{"formula": "monoclinic NaGe2VO6", "sg": "C2/c", "xc": "r2SCAN+U", "formation energy per atom [eV per atom]": -2.1}
{"formula": "trigonal BaFe4O7", "sg": "P312", "xc": "r2SCAN+U", "formation energy per atom [eV per atom]": -2.0}
{"formula": "PbGeO3", "sg": "Pm-3m", "xc": "DFT-PBE", "formation energy per atom [eV per atom]": -1.3}
{"formula": "KMn3O6", "sg": "P2/m", "xc": "r2SCAN+U", "formation energy per atom [eV per atom]": -1.9}